Crystal & Symmetry & System & Theory & Remark & Mean distance from C to 3 Si neighbours (for the defect's C, 64-site cell, one k-point) [Å] & Net spin moment [μB] \\
\hline
diamond cubic Si & Fd-3m & Sn on Si's site next to interstitial C, charge -1, Cs symmetry & r2SCAN meta-GGA & the defect has a further local mode, which wasn't calculated & 1.775 & 1 \\